DFT results

r2SCAN predicts that Si2TaZr [No. 166] ((0001)-plane biaxial strain: +1%) has a volume of 18 Å³/atom. r2SCAN predicts that LiS2Y [No. 166] has a volume of 20 Å³/atom. HSE06+D3(BJ) gives cubic perovskite AlBiO3 (P = 5 GPa) a calculated band gap of 2.8 eV. MACE-MPA-0 (machine-learned potential) gives O9SnSr3Ti2 [No. 123] a lowest optical phonon at the zone centre (negative if imaginary) of -166.8 cm⁻¹. PBE predicts that AlTb3 [No. 221] (ε_[111] = +1%, uniaxial) has a calculated band gap of 0.0 eV. PBE predicts that Ta2Nb3P5 [Amm2] has a volume of 16 Å³/atom. LAK predicts that CuHg3 [No. 221] has a volume of 26 Å³/atom. PBE gives GeO8Ti3 [No. 65] ((010)-plane biaxial strain: -2.4%) a volume of 10 Å³/atom. WC+U predicts that LiLa2FeO6 [R-3] has a magnetic moment of 0.3 μB/atom. mBJ predicts that BiSe4V [No. 63] has a calculated band gap of 0.3 eV. PET-OMat-S (machine-learned potential) predicts that AlInN4Sc2 [No. 8] has a volume of 11 Å³/atom. PBEsol predicts that HfTi2VO8 [Cmm2] has a largest spin moment on one atom of 0.906 μB. GFN1-xTB (tight binding) predicts that In6GaAlN8 [P3m1] (-1.5% uniaxial strain along [0001]) has an energy relative to the unstrained cell of 1.337 meV/atom and a uniaxial stress, positive in tension of -1.763 GPa. LDA predicts that antifluorite Mg2Ge [Fm-3m] has a calculated smallest direct gap of 1.150 eV. When it is measured, the smallest direct gap is 1.6 eV (fluorite, Γ15 to Γ1 transition, from optical spectra). PET-MAD-S 1.6 (machine-learned potential) predicts that Nb2O6PbSr [No. 123] (ε_[001] = +2%, uniaxial) has a volume of 13 Å³/atom. rSCAN gives an isolated sheet of CrMoO6 (both in-plane lattice constants changed by +1%) a hole mass (harmonic mean over directions) of 1.274 m_e.